When orthorhombic BeTc2B in Amm2, No. 38 is calculated with r²SCAN, the ΔHf is -0.4 eV atom⁻¹.

We ran r²SCAN on orthorhombic Li2Ge4O9 in Pca21, No. 29 and found that its electron density-of-states effective mass is 0.43 m0, its electron effective mass in the lightest direction is 0.41 m0, its heaviest principal electron mass is 0.45 m0, its splitting between the lowest and next conduction bands at the conduction band minimum is 0.94 eV, its valence-band DOS effective mass is 3.81 m0 and its smallest principal effective mass of holes is 1.82 m0.

We ran r²SCAN on double perovskite LuBa2SbO6 (temperature: 300, grain: 20) and found that its phonon thermal conductivity κph in the direction where it is highest, from the Boltzmann equation with r2SCAN at 300 K is 5.70 W/m-K, its mean κ_lat at 300 K with no phonon–isotope scattering (r2SCAN phonon BTE) is 5.71 W/m-K, its four-phonon contribution to the total scattering rate of heat-carrying phonons at 300 K (BTE, r2SCAN) is 18 % and its Λ50 at 300 K (phonon BTE, r2SCAN) is 12.5 nm.

When cubic barium indium niobate (Ba2InNbO6) in Fm-3m, No. 225 (temperature: 300) is calculated with Boltzmann equation in r2SCAN, the κl,avg at T = 300 K (r²SCAN) is 5.57 W/m-K, the smallest principal value of the lattice thermal conductivity tensor at 300 K from the Boltzmann transport equation with r²SCAN is 5.57 W/m-K, the max/min LTC anisotropy at 300 K (DFT-r2SCAN + BTE) is 1.00 and the Wigner coherence term as a fraction of the total lattice thermal conductivity at 300 K (r2SCAN, Boltzmann transport) is 7 %.

When triclinic Hg5O2 in P-1, No. 2 (temperature: 600) is calculated with scattering in proportion to the density of states in r2SCAN, the undoped Seebeck coefficient at 600 K (scattering rate proportional to the DOS) is -111 μV/K.

When TiTaB4 in P6/mmm is calculated with r²SCAN, the electrical resistivity due to phonon scattering at 300 K in the direction of highest conductivity, calculated with r²SCAN is 5.53 μΩ-cm, the maximum-to-minimum directional resistivity ratio from the r²SCAN functional is 1.03, the phonon-limited resistivity at 77 K from the Ziman formula (r2SCAN) is 0.37 μΩ-cm, the temperature coefficient of resistivity (TCR) due to electron-phonon scattering at 300 K, calculated with r2SCAN is 0.50 % per K, the Drude relaxation time at 300 K (r2SCAN) is 17.4 fs and the Drude plasma frequency calculated with r2SCAN is 7.10 eV.

We ran r²SCAN on cubic magnesium hexafluorozirconate and found that its electronic contribution to the dielectric constant is 1.96, its lowest optical phonon frequency ω_opt(Γ) is -18 1/cm and its highest optical phonon frequency for q → 0 including the nonanalytic term is 665 1/cm.

We ran r²SCAN on monoclinic SrCsAsO4 in P21/m, No. 11 and found that its calculated band-gap energy is 4.7 eV.

When monoclinic PtSeO3 in C2/m, No. 12 is calculated with HSE, the calculated band-gap energy is 2.1 eV.

We ran PBEsol, of the electrons alone on zircon scandium vanadate and found that its n is 2.258 and its n_max − n_min is 0.205.

We ran r²SCAN on LiTl2InF6 in Fm-3m and found that its electronic part of the relative permittivity at the r²SCAN level is 2.97.

We ran r2SCAN+rVV10 on orthorhombic HgYKTe3 in Cmcm, No. 63 and found that its ΔHf is -1.1 eV atom⁻¹.

We ran GGA-PBEsol on tetragonal In4Ba in I4/mmm, No. 139 and found that its phonon-limited electrical resistivity at 300 K in the lowest-resistivity direction is 21.96 μΩ-cm, its resistivity anisotropy ρ_max/ρ_min is 2.44, its phonon-limited electrical resistivity at 77 K from the Ziman formula is 6.21 μΩ-cm, its temperature coefficient of the phonon-limited resistivity at 300 K is 0.34 % per K, its Drude relaxation time at 300 K is 12.2 fs and its ħω_p (PBEsol) is 3.83 eV.

We ran r²SCAN on Li9B3Sb2 in C2/m and found that its cell volume per atom is 15 Å³ per atom.

When rhombohedral InScSb2O6 in R3, No. 146 is calculated with r2SCAN+rVV10, the ΔHf is -2.1 eV atom⁻¹.

We ran r2SCAN+rVV10 on orthorhombic PtCa3O4 in Immm, No. 71 and found that its calculated smallest direct gap is 2.18 eV.

We ran r2SCAN+rVV10 on rhombohedral thallium hexafluoroantimonate (TlSbF6) in R-3m, No. 166 and found that its cell volume per atom is 16 Å³ per atom.

We ran r2SCAN+D4 on orthorhombic LuTeCl in Pmmn, No. 59 and found that its calculated Kane energy EP of the lowest direct interband transition is 0.00 eV.

We ran r2SCAN+rVV10 on orthorhombic Be2OsC6N6 in Immm, No. 71 and found that its crystallographic density Dx is 2.15 g/cm3, its ΔE vs. competing phases is 186 meV per atom and its atomization energy per atom is 6.26 eV atom⁻¹.

When monoclinic ZnCuS4 in P21/c, No. 14 is calculated with r²SCAN, the lowest principal plasma energy is 2.86 eV, the solar-weighted absorptance of a planar surface is 69 %, the −ε1/ε2 at 633 nm is 0.00, the R at 633 nm is 16 %, the T_vis (daylight, 10 nm thick film) is 77 % and the absolute reflectance anisotropy between polarizations at 633 nm is 2 points.

When tetragonal sodium peroxide (Na2O2) in P4/mbm, No. 127 is calculated with HSE, the calculated band-gap energy is 4.0 eV.

When trigonal SnKSb in P3m1, No. 156 is calculated with r2SCAN+rVV10, the electron density-of-states effective mass is 0.87 m0, the electron effective mass in the lightest direction is 0.20 m0, the heaviest principal electron mass is 0.36 m0, the splitting between the lowest and next conduction bands at the conduction band minimum is 1.73 eV, the valence-band DOS effective mass is 0.88 m0 and the smallest principal effective mass of holes is 0.14 m0.

When orthorhombic niobium dioxide chloride (NbO2Cl) in Ama2, No. 40 is calculated with optB86b-vdW, the cell volume per atom is 16 Å³ per atom.

We ran r²SCAN on cubic Ti4H3 in I-43d, No. 220 and found that its calculated band-gap energy is 0.0 eV.